{"formula": "SnAg2KBr8", "sg": "No. 2", "xc": "r²SCAN+rVV10", "mean atomic volume [Å³ per atom]": 30.3}